DFT results

With r2SCAN on r2SCAN+rVV10 geometries, we obtain for a free-standing (100) slab of tetragonal (P42/nmc) ZrO₂ with 8 cation layers (indexed on a 3.6 × 3.6 × 5.2 Å cell, with 1 × (O replaced by NH) on each face per 37 Å² cell) (remark: not checked against measurements; it may have no barrier to the lower form; only metastable) a surface energy per unit area (mean of both faces, relative to the crystal and free NH3 and H2O at 0 K) of 2.02 J m⁻² and an energy with respect to the bulk monoclinic (P21/c) phase and isolated NH₃ and H₂O molecules at 0 K of 670.8 meV per cation.